Simulation summary

According to r²SCAN, AgKNO4Rb in Pca2_1 (spin polarization neglected) has a formation energy of -0.93 eV per atom. According to r²SCAN, Ga2O5Ti in C2/c has a density of 5.48 g/cm³ and a cohesive energy of 5.56 eV/atom. According to r²SCAN, OSrZn in P4/nmm has a formation energy of -1.95 eV per atom. According to r²SCAN, a (210) slab of CrGa in Pnma has a work function of 4.37 eV. At the r2SCAN+U level, Fe2O7Ti2 in C2/m shows a gain of a spin spiral over the lowest collinear order of 1.7 meV per magnetic atom, a twist of the spin spiral of 406 ° per nm, a period of the spin spiral of 9 Å and an angle from collinear of the spiral's nearest spins that turn of 59 °. According to r²SCAN, a (100) slab of Cs2Sb2Si in Ibam has a surface energy of 0.15 J/m². At the r²SCAN level, BeCs2MoO4 in I-4 shows a density of 5.30 g/cm³ and a cohesive energy of 4.73 eV/atom. At the r²SCAN level, Ni2Sc5 in C2/c shows a net magnetic moment of 0.00 μB per atom. At the r2SCAN+rVV10 level, Au2Ir2Te5 in P2_1/m shows a volume of 23.7 Å³ per atom. At the r²SCAN level, Li2PtSe5Te in P-1 (spin polarization neglected) shows a density of 6.10 g/cm³, a cohesive energy of 3.23 eV/atom and a states at Fermi level of 0.026 per eV per atom. At the PET-MAD, harmonic, on a structure that the potential relaxed and DFT didn't level, CN3Ta in P6_3/m shows a lowest optical phonon at Γ (negative if imaginary) by a learned potential of 43 cm⁻¹, a highest phonon at Γ without the LO shift by a learned potential of 1525 cm⁻¹, a lowest phonon among the waves that double the cell (negative if imaginary) by a learned potential of 24 cm⁻¹, a most imaginary phonon (negative, or 0 if there is none) by a learned potential of 0 cm⁻¹, a top of the phonon spectrum by a learned potential of 1531 cm⁻¹ and a mean phonon frequency by a learned potential of 600 cm⁻¹. According to r2SCAN+rVV10, CdPb3Se3Te in Pm-3m has a net magnetic moment of 0.00 μB per atom. At the r2SCAN+rVV10 level, Cu2O5Sn2 in P-1 shows a formation energy of -1.40 eV per atom. According to PBEsol+DMFT at 600 K with a fixed double counting, ScCo2Sn in I4/mmm (double counting: fixed, bands: pbesol, kelvin: 600) has a magnetic ions' share of the states at the poorer edge of the gap by DMFT, taken as 0 if there is no gap or a wide band sets it of 0.00 %. At the r²SCAN level, BaLa3O3 in P4/nmm shows a formation energy of -2.58 eV per atom. According to LDA, Ni3Pt4 in I4/mmm (compare: mixture) has a volume in LDA of 12.81 Å³ per atom, a formation energy in LDA of -0.069 eV per atom and a largest moment on an atom in LDA of 0.50 μB.